Simulation summary

- NiMgP in P4/nmm: r2SCAN unscreened free-carrier plasma energy ħω_p 4.12 eV, minimum unscreened plasma energy over polarizations 3.55 eV, energy of the lowest-lying plasmon 18.52 eV, absorptance averaged over the solar spectrum in the opaque limit 53 %, daylight transmission at 10 nm thickness 47 %, spectral width of the indefinite-permittivity range 0.00 eV
- AuAg2F6 in P2_1/c: r2SCAN avg. Bader charge (Ag) 1.09 e, avg. Bader charge (Au) 1.51 e, avg. Bader charge (F) -0.61 e
- InMgScY in F-43m: r2SCAN avg. Bader charge (Y) 1.23 e, avg. Bader charge (Sc) 1.19 e, avg. Bader charge (Mg) 0.25 e, avg. Bader charge (In) -2.66 e
- Al8Fe4Dy in I4/mmm: r2SCAN intensity reflection coefficient at 450 nm 47 %, intensity reflection coefficient at 550 nm 46 %, intensity reflection coefficient at 633 nm 52 %, intensity reflection coefficient at 650 nm 53 %
- PbAcO2I in P21/m: HSE06 calculated bandgap energy 3.9 eV
- Na2CN2 in C2/m: r2SCAN effective mass of electrons 0.69 m0
- Rh3NiSc2 in R-3m: r2SCAN interband imaginary permittivity ε″ at 3 eV 12, interband imaginary permittivity ε″ at 5 eV 9.0
- Cu2BaSb2Se6 in P-1: r2SCAN+rVV10 shifted to the HSE06 gap n (λ = 589 nm, E at 48° to c) 3.17, index of refraction at 29° to the a-axis for a wavelength of 589 nm 3.69, 589 nm refractive index along an indicatrix axis inclined at 29° to b 3.67
- Sr4Sb6O19 in I23: r2SCAN Sb NQCC (absolute value) 28.4 MHz, maximum antimony nuclear quadrupole resonance (NQR) frequency 8.51 MHz
- Sc6Zn5In in Immm: r2SCAN occupation n_3d per Sc atom 2.1, occupied Sc 3d band center relative to the Fermi level -1.59 eV, occupation n_3d per Zn atom 9.9, occupied Zn 3d band center relative to the Fermi level -7.26 eV, occupation n_5s per In atom 1.3, occupied In 5s band center relative to the Fermi level -6.12 eV
- C13H5Cl4N2S in P-1: r2SCAN+rVV10 dE_g/dP -68.2 meV/GPa, calculated hydrostatic deformation potential of the gap (dE_g/dlnV) 0.82 eV, calculated aV (lowest direct gap) 1.29 eV, volume dependence of the magnetic moment, ∂ln m/∂ln V 0.26, bulk modulus B 12.1 GPa
- CuIrHf in Cmcm: r2SCAN ΔHf -0.7 eV per atom